Computed values

Task: estimate the r2SCAN result for Sn-for-Si substitution at the (110) twin interface in MnP-type NiSi (solute on the roomiest Si site, 0.68 nm² of boundary per solute atom) (remark: not checked against measurements).
Answer: ΔE_seg from a substitutional site in bulk NiSi (negative = attractive) -0.12 eV